Calculated properties

With DFT-PBEsol, we obtain for a neutral Nb vacancy in NbTa<sub>5</sub>C<sub>6</sub> in P-3m1 (pure-element reservoirs, 48-atom supercell) a defect formation energy of 4.86 eV. Calculations on Al<sub>10</sub>Pb<sub>2</sub>Ga<sub>13</sub>N<sub>25</sub> in P1 (dopant pair: middle) with PBEsol+D3 (remark: doubtful: it includes the strain energy of another functional's geometry) yield a pair interaction energy (negative = attractive) of -0.200 eV. With TM, we obtain for a neutral Ge-on-Te antisite in La5Ge2Te in Fmmm (32-atom cell) a N(E) within ~0.4 eV of E<sub>F</sub> of 1.116 states/eV per atom. Calculations on Cu<sub>3</sub>Ir in P6<sub>3</sub>/mmc with r2SCAN-L yield a N(E) within ~0.4 eV of E<sub>F</sub> of 0.884 states/eV per atom. With DFT-PBEsol, we obtain for a (11-20)-oriented NiPdFeMn surface in P3m1 (3.8 Å thick) a calculated bandgap of 0.00 eV. Calculations on the (100) surface of RbMgSb in P4/nmm (7.3 Å film) with DFT (LDA) yield an ionisation energy of 3.80 eV. With DFT (LDA), we obtain for a Pt dopant on a Ni site (site 3 of 3) in Ni<sub>3</sub>CoFe<sub>6</sub> in P4mm (16.7% Pt doping) a N(E) within ~0.4 eV of E<sub>F</sub> of 1.279 states/eV per atom, an electron spin polarization in an energy window around E<sub>F</sub> of -16.67 %, a total spin moment per cell of 36.6 μ_B and a largest atomic spin magnetic moment of 2.604 μ_B. With MACE-MPA-0 (machine-learned potential), we obtain for Al<sub>2</sub>Zn<sub>3</sub>Ag<sub>3</sub> in C2/m a compression modulus of 74 GPa. Calculations on AgNi<sub>7</sub>B<sub>4</sub> in Immm (close dopant pair) with DFT-r2SCAN yield a minimum distance between the two silver atoms of 2.520 angstrom. Calculations on Mn substituting for Ti in TiRhAs in P31m (1 in 9) with r2SCAN+rVV10 (remark: doubtful: it includes the strain energy of another functional's geometry) yield a substitutional energy of 1.39 eV. With DFT-HSE06, we obtain for a (100)-oriented Au<sub>4</sub>Pd<sub>2</sub>Ti surface in C2/m (9.0 Å thick) (remark: doubtful: it includes the strain energy of another functional's geometry) a surface energy γ of 1.36 J m⁻². Calculations on a (0001)-oriented Hg<sub>3</sub>Sr surface in P6<sub>3</sub>/mmc (10.2 Å thick) with DFT-PBEsol (remark: doubtful) yield a N(E) within ~0.2 eV of E<sub>F</sub> of 0.545 states/eV per atom.